First-principles data

rev-vdW-DF2//r2SCAN+rVV10 gives the reaction SiH4(g) + Cl* → H* + SiH3Cl(g) (exchange with a surface group; the two bonds swap partners) at a surface Ge atom on Cl-terminated Ge(111) (1.25 nm² simulation cell) (remark: not checked against measurements) an activation barrier (from the adsorbed state) of 1.64 eV, a transition-state energy (relative to the separated reactants) of 1.51 eV, a reverse barrier (from the adsorbed products) of 1.93 eV and an overall barrier (largest rise from any state to a later one, desorption included) of 1.64 eV. r2SCAN with HSE06 band edges predicts that Fe on Si's site in alpha-quartz SiO2 in P3221 (remark: this method missed its lab check on levels) has a zero phonon line (electron capture at charge 0) of 4.88 eV, a relaxation energy (electron capture at charge 0) of 1.22 eV, a mean phonon energy (electron capture at charge 0) of 103 meV, a lower bound on the Huang Rhys factor (electron capture at charge 0) of 11.8, a classical barrier to nonradiative capture (electron capture at charge 0) of 2.75 eV and an emission width at 300 K (electron capture at charge 0) of 0.85 eV. r2SCAN+rVV10 gives SiH4 adsorbed on Ru(0001)-(2×2)-O with 0.25 ML O in hcp hollows (coverage 0.99 per nm², reacted: split into SiH2 (on Ru) and 2 × H (on Ru), 2 Si-H bonds opened) a nonlocal dispersion term of the adsorption energy of -0.36 eV. r2SCAN-D4//ωB97X-D3(BJ) gives the homogeneous gas-phase protolytic reaction between MoO2Cl2 and N2H4 producing MoO2(NH2NH)Cl and HCl (remark: the same calculation in ωB97M-V missed its lab check on transition metals' reaction enthalpies) a reaction enthalpy at 298 K of 14.0 kJ/mol. ωB97M-V/SMD//B3LYP-D4 gives the first intermediate in the aqueous cleavage of the Si-Si bond of Si(SiH3)F2-SiH3 (a cluster model of silicon) by HF (6 further explicit waters, etchant at 1 mol/L, associative path; at this point: adduct) a Si-Si Wiberg bond order (bond to the leaving group) of 0.93, an intrinsic atomic orbital charge on the central Si of 1.19 e and an intrinsic atomic orbital charge on the leaving Si of 0.33 e. r2SCAN+rVV10 predicts that a C atom (bonded to 3 H and C) of intact adsorbed EtOH on p(2×2)-O/Ir(111) (0.25 ML, fcc hollow) (adsorption density 0.98 nm⁻²) has a bond length C-H of 1.09 Å, a bond length C-C of 1.50 Å and a height above the adsorbate-free surface's top heavy atom of 2.3 Å. HSE06 predicts that the O-site N dopant in a-InGaZnO4 (O site with d(O–Ga) = 2.02 Å and d(O–In) = 2.11, 2.16, 2.29 Å in the defect-free cell) (remark: a learned potential made the glass; not checked against measurements, and a related check on crystals missed; a single hole may be bound too weakly; one site in one model; includes a lasting rearrangement of the glass) has a transition level below conduction band (+1/0) of 0.74 eV and a transition level above valence band (+1/0) of 1.91 eV. PBE0-D3(BJ)/SMD//B3LYP-D4 predicts that the aqueous cleavage of the In-O bond of In(OH)2(H2O)-OSi(OH)3 (a cluster model of a silicate of In) by water (hydrolysis in pure H₂O, 3 explicit waters in addition to the reactants) (remark: this method missed its lab check; the metal has fewer neighbors than in many solids, so may react far more easily than its film; the metal may hold too few waters; ωB97M-V's barriers on metals are below measured ones; forms with a further bridge, which can be much lower, were left out) has a Gibbs energy barrier at 25 °C (largest rise from the reactants or any minimum reached first) of 31.7 kJ/mol and a log10 of the Eyring rate per bond in s⁻¹ (25 °C, in pure water) of 7.2. ωB97M-V//ωB97X-D3(BJ) predicts that gaseous SbMe2(NCO) (name: (isocyanato)dimethylantimony) has a Sb 5p share of the extra electron's orbital in the relaxed anion of 78 %, a N 2p share of the extra electron's orbital in the relaxed anion of 7 % and a root-mean-square radius of the extra electron's orbital in the relaxed anion of 2.2 Å. harmonic transition-state theory on r2SCAN+rVV10//rev-vdW-DF2 predicts that SiI* + H* → HI* + Si* on the silicon-terminated (112) surface of tetragonal WSi2 (remark: the same calculation in rev-vdW-DF2 missed its lab check on barriers; only an estimate, as no saddle converged) has a log10 of the forward rate constant in s⁻¹ (200 °C, per site at unit coverages) of -2.6, a log10 of the forward rate constant in s⁻¹ (300 °C, per site at unit coverages) of 0.4, a log10 of the forward rate constant in s⁻¹ (400 °C, per site at unit coverages) of 2.5 and a log10 of the backward rate constant in s⁻¹ (300 °C, per site at unit coverages) of 12.7. r²SCAN gives tetragonal ZrO2:Ce (P42/nmc, Ce at 6.25% of cations) (ε_xx = ε_yy = -1% referred to the polar phase's (111) plane, this phase's own lowest-energy orientation, one SQS realization, Zr30Ce2O64) (remark: not checked against measurements) a shortest edge of the pseudocubic cell of 5.103 Å, a middle edge of the pseudocubic cell of 5.108 Å and a longest edge of the pseudocubic cell of 5.246 Å. harmonic transition-state theory on rev-vdW-DF2 predicts that Mo(CO)(NO)* dissociation into Mo(NO)* and CO* on Mo(111) (remark: this method missed its lab check on barriers) has a log10 of the forward rate constant in s⁻¹ (200 °C) of 6.9, a log10 of the forward rate constant in s⁻¹ (300 °C) of 7.9, a log10 of the forward rate constant in s⁻¹ (400 °C) of 8.6 and a log10 of the backward rate constant in s⁻¹ (300 °C, per site at unit coverages) of 9.2. transition-state theory on PBE0-D3(BJ) predicts that the gas-phase reaction HfCl4 + NH3 → HfCl3(NH2) + HCl (remark: not checked against measurements; the saddle lies below the separated products; the barrier from the reactants' complex may be much higher) has a log10 of the rate per molecule in s⁻¹ under 100 Pa of the co-reactant (200 °C) of -4.0, a log10 of the rate per molecule in s⁻¹ under 100 Pa of the co-reactant (300 °C) of -2.7 and a log10 of the rate per molecule in s⁻¹ under 100 Pa of the co-reactant (400 °C) of -1.8. r2SCAN+rVV10 gives the band of the torsion of OH bonded to Hf (mixed with the motion of the slab's own bonds; one mode per cell) at the reacting site before the step O-H* + MoO2Cl2 → O-MoO2Cl* + HCl on hydroxylated monoclinic HfO2(-111) with terminal and bridging OH densities of 2.3 and 2.3 nm⁻² respectively (slab model with a cell area of 1.3 nm²) (remark: not checked against measurements; less sure, as it couples to atoms that were held) an infrared intensity (per cell, field normal to the surface) of 21 km/mol. PBEsol predicts that a supported Fe_2 cluster on a single layer of MoS2 (lowest-energy isomer identified, without surface reaction) (remark: the same calculation in r2SCAN+rVV10 missed its lab check; rests on an intact structure that is metastable against reacting with the surface; a cluster changed between flat and heaped in this method) has a binding energy per atom against isolated adatoms (positive if bound) of 0.32 eV, an energy to detach one atom as an isolated adatom of 0.64 eV, an energy per atom relative to the bulk metal of 2.46 eV and a binding energy per atom against free atoms (positive if bound) of 3.19 eV. r²SCAN predicts that an O atom (bonded to 3 In and 1 Zn; 2.72 Å from the defect) at an O vacancy holding one H (charge +1; as H on metal; the missing O was bonded to 3 In and 1 Ga; nearest metals Ga at 1.7 Å, In at 2.3 Å, In at 2.6 Å, In at 2.7 Å and In at 3.3 Å) in amorphous In-Ga-Zn oxide (In:Ga:Zn = 3:1:1) (remark: not checked against measurements; a learned potential made the glass; without the cell's charged background, about 0.2 eV higher per unit of positive charge; with the core hole its sign may differ) has an initial-state O 1s binding-energy shift (relative to its element's mean in the defect-free film) of 0.43 eV and an initial-state O 1s binding-energy shift (relative to the same atom without the defect) of 0.23 eV. CCSD(T)//ωB97X-D3(BJ) predicts that the reaction SiH2I(g) → SiHI(g) + H(g) (remark: not checked against measurements) has a bond dissociation energy at 0 K of 2.49 eV. DD-r2SCAN predicts that Mn on Si's site in 4H-SiC in P63mc (in its lowest form at each charge) (remark: not checked against measurements) has a lowest principal value of the elastic dipole (positive if it expands the crystal) (charge -1, Fermi level at the valence band top) of 4.4 eV, a middle principal value of the elastic dipole (positive if it expands the crystal) (charge -1, Fermi level at the valence band top) of 9.6 eV and a highest principal value of the elastic dipole (positive if it expands the crystal) (charge -1, Fermi level at the valence band top) of 9.6 eV. ωB97X-D3(BJ) predicts that gaseous ZrCl3(NHtBu)⁺ (doublet, cation of: (tert-butylamido)trichlorozirconium) has a Hirshfeld charge on the Zr atom of 0.73 e, a least positive Hirshfeld charge on one Cl atom of -0.09 e, a most positive Hirshfeld charge on one Cl atom of -0.08 e, a Hirshfeld charge on the tert-butylamido ligand of 0.54 e, a Hirshfeld spin population on the Zr atom of 0.04 and a lowest Hirshfeld spin population on one Cl atom of 0.00. transition-state theory on r2SCAN+rVV10 predicts that bis(ethylcyclopentadienyl)ruthenium adsorbed on a full inhibitor layer of butanethiol (bound by BuSH → C4H9S* + ½ H2; 5.6 per nm²), less one molecule per cell, on bare TiN(100) (1.78 nm² cell) (remark: not checked against measurements; the reference layer relaxed to a lower form; with estimated vibrations) has a log10 of the rate constant of molecular desorption in s⁻¹ (150 °C) of 12.2. LDA gives polar orthorhombic (Pca21) HfO2 with Y on 6.25% of the cation sites and compensating vacancies on 1.56% of the O sites ((111) film at 0% biaxial strain, one quasi-random Hf30Y2O63 cell, single domain, axis 1 the long one and 3 along the polarization as counted from fluorite) (remark: not checked against measurements) a piezoelectric constant e33 of -1.34 C/m², a piezoelectric constant e31 of -1.00 C/m², a piezoelectric constant e32 of -1.28 C/m², a piezoelectric constant e15 of -0.10 C/m² and a piezoelectric constant e24 of 0.69 C/m². HSE06 (partly with r2SCAN force constants) + T-matrix and Boltzmann transport predicts that a substitutional Si atom (Si_C) in C in Fd-3m (defect conc. 1E20/cm³, charge 0) (remark: the same calculation in r2SCAN missed its lab check) has a mean phonon-defect scattering rate from the mass change alone (4 THz) of 0.078 ns⁻¹, a mean phonon-defect scattering rate from the mass change alone (6 THz) of 0.46 ns⁻¹, a mean phonon-defect scattering rate from the mass change alone (8 THz) of 1.8 ns⁻¹, a mean phonon-defect scattering rate from the mass change alone (12 THz) of 20 ns⁻¹, a mean phonon-defect scattering rate from the mass change alone (16 THz) of 100 ns⁻¹ and a mean phonon-defect scattering rate from the mass change alone (24 THz) of 57 ns⁻¹. LDA predicts that ZrO2 in the polar orthorhombic phase (space group Pca2_1, No. 29) with uncompensated V_O on 1.56% of O sites (monodomain (001) epilayer, biaxial strain ε_∥ = -2%, Zr32O63 cell, longest lattice axis as 1, direction of P from the fluorite parent as 3) (remark: not checked against measurements) has an elastic constant C44 of 89 GPa, an elastic constant C55 of 103 GPa and an elastic constant C66 of 148 GPa. a collision-limit estimate on PBE0-D3(BJ) predicts that the gas-phase reaction BMe2(nBu) → BMe2 + nBu (remark: not checked against measurements) has a log10 of an upper bound on the high-pressure rate constant in s⁻¹ (200 °C) of -24.6, a log10 of an upper bound on the high-pressure rate constant in s⁻¹ (300 °C) of -16.8 and a log10 of an upper bound on the high-pressure rate constant in s⁻¹ (400 °C) of -11.3.